Simulation summary

compound  space group  system  method  remark  result
amorphous ternary oxide containing gallium and zinc in a mole ratio of 1 to 2  -  O atom (bonded to 1 Ga and 3 Zn; 2.92 Å from the defect) at interstitial H (charge -1; as a hydroxyl; nearest metals Zn at 2.3 Å, Zn at 2.4 Å, Ga at 2.6 Å, Ga at 2.6 Å and Ga at 2.9 Å)  r²SCAN  not checked against measurements; a learned potential made the glass; metals trap two of the electrons, and in HSE06 such forms are almost never as stable as charge +1; without the cell's charged background, about 0.2 eV higher per unit of positive charge; with the core hole its sign may differ  initial-state contribution to the O 1s binding energy shift from the average over O atoms in the defect-free film 0.17 eV; initial-state O 1s core-level binding energy shift relative to the same atom in the defect-free structure -0.15 eV
the reaction SiCl2I2* → SiCl2I* + I* on Si/Ti-terminated C54-TiSi2(131) (axes a < b < c)  -  -  harmonic transition-state theory on optB88-vdW//rev-vdW-DF2  the same calculation in rev-vdW-DF2 missed its lab check on barriers; it probably has a faster way to split  lg(k_rev/s⁻¹) at 300 °C, site-normalised, unit coverages 0.1; log10 of the reaction probability per incident gas molecule at 300 °C 0.0
low-density a-InGaZnO₄ (ρ = 5.24 g/cm³)  -  O atom (neighbours Ga at 1.83 Å (which has 4 O), Zn at 1.91 Å (3 O), In at 2.14 Å (6 O)), defect-free, quenched sample 3  LAK ΔSCF on r2SCAN geometries  not checked against measurements; a learned potential made the glass  XPS chemical shift ΔEb of the O 1s level relative to its mean in the defect-free film 0.11 eV
reaction ScCl₃(C₂H₄)(g) → ScCl₂(C₂H₄)(g) + Cl(g)  -  -  ωB97M-V//ωB97X-D3(BJ)  not checked against measurements  bond dissociation energy D_0 4.51 eV
SiOC(CH₃)(CHC(CH₃)(O))(ads) on Ru(0001)  -  -  optB88-vdW//rev-vdW-DF2  the same calculation in rev-vdW-DF2 missed its lab check; some starts fell apart, so it may be short-lived  formation energy referenced to gas-phase CH₄, H₂O, SiH₄ and H₂ 2.45 eV
aqueous oxidation of the Si-P bond of SiH2(OH)-PH2 (a cluster model of phosphorus-doped silicon) by HO2⁻  -  3 further explicit waters, etchant at 1 mol/L, multistep oxidation  PBE0-D3(BJ)/SMD//B3LYP-D4  this method missed its lab check; the change with temperature is unreliable  lg(k/s⁻¹) per bond from Eyring theory at 80 °C and c(etchant) = 1 mol/L 6.5
the 180° domain wall on (010) in polar orthorhombic (Pca21) HfO2  -  with the tetragonal pattern reversed and the polar layers shifted by half a cell, strained across the polar axis by 0% along a and +1.5% along b  GGA-PBEsol  not checked against measurements  polarisation change across the wall, with oxygen remaining in its cation tetrahedron 104.4 μC/cm2
H-terminated Si(111) (one H per surface Si atom)  -  band of the antisymmetric Hf-Cl stretch of Cl bonded to Hf (2 modes per cell) at the reacting site after the step Si-H* + HfCl4 → Si-HfCl3* + HCl, 1.2 nm² cell  r2SCAN+rVV10  not checked against measurements; this method's intensities are noisy on Si and Ge, and weak ones by twofold or more; the product may have lower forms  out-of-plane IR intensity per cell 0.0 km/mol
silicon-rich amorphous SiN:H containing 13 at.% hydrogen (modeled as Si₅₂N₅₆H₁₆)  -  reaction Si-N + HF → Si-F + H-N of one molecule with one Si-N bond, at the bond with the lowest transition state found  rev-vdW-DF2 on r2SCAN+rVV10 geometries  barely checked against measurements; the glass is a bond-switching model; probably about 0.2 eV too low, to judge by coupled cluster on molecules; the molecule may have easier ways to react; the attacked bond doesn't fully break  ΔE‡ relative to the molecule's lowest minimum beside the bond 0.41 eV
TiN  Fm3̄m  substitutional Al on the Ti site at the coherent (111) twin boundary with the mirror plane on the cation layer  PBEsol on r2SCAN geometries  not checked against measurements  segregation energy at the site closest to the fault plane (negative = bound) 1.073 eV; segregation energy at the lowest-energy site near the fault (negative = bound) -0.110 eV
β-Si₃N₄(0001) terminated with 6.0 NH₂ and 6.0 NH groups per nm²  -  reaction N-H* + SiMe2(NMe2)2 → N-SiMe(NMe2)2* + CH4 (first ligand exchange), 1.50 nm² cell  rev-vdW-DF2//r2SCAN+rVV10  r2SCAN+rVV10 missed its lab check on barriers  energy barrier measured from the adsorbed state 2.70 eV; saddle-point energy relative to the separated reactants 2.16 eV; backward barrier from the adsorbed products 3.32 eV; overall energy barrier including desorption (largest rise from any state to a later one) 2.70 eV
antiparallel bilayer ZrSe₂ with AbC AcB stacking  -  under a vertical pressure of 2 GPa, sites lettered from the bottom, anions in capitals  rev-vdW-DF2 with spin-orbit coupling  not checked against measurements  valence-band maximum (VBM) at Γ vs. vacuum above the slab -5.495 eV; layer 1 character of the valence-band maximum (bottom layer = 1) 73 %; layer 2 character of the valence-band maximum (bottom layer = 1) 27 %; CBM energy at the M point referenced to the top-surface vacuum level -5.317 eV; layer-resolved CBM weight (layer 1, numbered bottom to top) 5 %; layer-resolved CBM weight (layer 2, numbered bottom to top) 95 %
AlMo₃  Pm3̄n  one F atom captured by the Al monovacancy, F next to 5 Mo, including the vacancy's formation, F taken from HF with release of H2, removed Al referred to the pure element  r2SCAN+rVV10 on rescaled r2SCAN geometries  not checked against measurements  heat of solution without zero-point correction 5.07 eV; solution energy including r2SCAN zero-point energy 5.01 eV
tetragonal Hf₀.₅Zr₀.₅O₂:Ti (P42/nmc, Ti at 6.25% of cations)  -  clamped to the polar phase's (111) plane at +1% biaxial strain, in its own lowest orientation, one quasi-random Hf15Zr15Ti2O64 cell  r2SCAN+rVV10  not checked against measurements; the tetragonal cell is distorted, and is tetragonal only on average  ε∞ (mean) 4.98
amorphous In-Zn oxide (In:Zn = 5:1)  -  O atom (bonded to 3 In and 1 Zn; 2.70 Å from the defect) at an O vacancy (charge +2; the missing O was bonded to 4 In; nearest metals In at 2.3 Å, In at 2.5 Å, In at 2.6 Å, In at 2.7 Å and Zn at 3.2 Å)  r²SCAN  such values missed their lab check; a learned potential made the glass  C_Q(¹⁷O) -2.48 MHz; ηQ 0.73
alpha-MoGe₂  -  r2SCAN structure, axes b < a < c  HSE  its Fermi surface is small, so slight doping could change this greatly  specific Sharvin conductance, (111) plane 0.0417 ×10¹⁵ S/m²
ZrO₂ in the polar orthorhombic Pca2_1 structure with La replacing 12.5% and Si replacing 6.25% of the cations, charge-balanced by vacancies on 3.12% of the O sites  -  stress-free, one quasi-random Zr26La4Si2O62 cell  r2SCAN+rVV10  not checked against measurements; the polar phase is strongly distorted  unit-cell edge length a 5.364 Å; unit-cell dimension along the b axis 5.123 Å; c lattice parameter 5.157 Å
amorphous ternary oxide containing indium and zinc in a mole ratio of 1 to 3  -  O atom (bonded to 3 In and 1 Zn at 1.92 to 2.38 Å), defect-free, quenched sample 2  r²SCAN  such values missed their lab check; a learned potential made the glass  C_Q(¹⁷O) -1.53 MHz; ηQ 0.32
antipolar orthorhombic (Pbca) ZrO₂ doped with 25 cat.% Ce  -  stress-free, one quasi-random Zr24Ce8O64 cell  r2SCAN+rVV10  -  volume per cation 35.61 Å^3
SiCl₃I on MnP-type RhSi(011), Si-terminated, in the b < a < c axis setting  -  -  detailed balance with unit sticking on optB88-vdW//rev-vdW-DF2  the same calculation in rev-vdW-DF2 missed its lab check on binding energies  log10 of the desorption rate constant in s⁻¹ at 200 °C 9.2; log10 of the desorption rate constant in s⁻¹ at 300 °C 10.4; log10 of the desorption rate constant in s⁻¹ at 400 °C 11.2
anatase TiO₂ with 4 Ti replaced by Ce in a supercell of 8 formula units  -  one quasi-random cell, stress-free, space group P21, the ideal anatase cell's axes a ≤ b  DFT-LDA  not checked against measurements; the anatase cell is probably only metastable; the anatase cell is partly reconstructed; one mode may be slightly unstable  unit-cell edge length a 3.734 Å; length of lattice vector b 3.734 Å; unit cell parameter c 11.438 Å; V per formula unit 38.13 Å^3; largest deviation of α, β or γ from 90° 11.9 degrees
wurtzite CdS  -  Si interstitial (Siᵢ)  HSE  a further charge may be stable; a lower state may be missing; this method missed its lab check  minimum stable charge state 0.00 e
CH₂OH adsorbate on Al₃Ti(110), Al-terminated  -  -  rev-vdW-DF2  -  q_ads (Bader) -0.86 e; ΔΦ upon adsorption (1 adsorbate per 1.4 nm²) -0.40 eV; wavenumber of the stiffest harmonic adsorbate mode 3588 1/cm
Ti (single atom) / free-standing pristine 1L 1H-MoSe₂  -  -  HSE06+rVV10 on r2SCAN+rVV10 geometries  not checked against measurements; a trap on the path costs more to leave; assumes that the spin changes freely  through-plane migration barrier across the sheet from the landing site 0.86 eV